DFT results

Crystal	Case	Method	Remark	Result
free-standing (100) slab of antipolar orthorhombic (Pbca) ZrO$_2$ with 6 cation layers	indexed on a 10.1 × 5.3 × 5.1 Å cell, with 2 NH3 taken up on each face per 27 Å² cell	r2SCAN+rVV10	not checked against measurements	eff. coordination no., cation layer 1 from the surface, avg. of both faces 6.6; eff. coordination no., cation layer 2 from the surface, avg. of both faces 6.8; eff. coordination no., cation layer 3 from the surface, avg. of both faces 6.9
a free-standing (001) film of 6 cation layers cut from polar orthorhombic (Pca21) HfO2	polar axis c, with 1 × (O replaced by 2 Cl) on each face per 26 Å² cell, faces named by its polarization as cut	r2SCAN+rVV10	not checked against measurements; the film left that phase as it relaxed, and what it became depends on the search	effective coordination number (ECoN) of cation layer 1 from the positive polar face 5.5; effective coordination number (ECoN) of cation layer 2 from the positive polar face 6.5; effective coordination number (ECoN) of cation layer 3 from the positive polar face 6.8; effective coordination number (ECoN) of cation layer 4 from the positive polar face 6.8; effective coordination number (ECoN) of cation layer 5 from the positive polar face 6.6; effective coordination number (ECoN) of cation layer 6 from the positive polar face 5.5
a free-standing (011) film of 4 cation layers cut from polar orthorhombic (Pca21) Hf0.5Zr0.5O2	polar axis c, Hf and Zr in alternate planes, with 1 × (F⁻ added on the positive face and O replaced by F on the negative face) per 37 Å² cell	r2SCAN+rVV10	not checked against measurements	effective coordination number (ECoN) of cation layer 1 from the positive polar face 5.6; effective coordination number (ECoN) of cation layer 2 from the positive polar face 6.4; effective coordination number (ECoN) of cation layer 3 from the positive polar face 6.6; effective coordination number (ECoN) of cation layer 4 from the positive polar face 5.2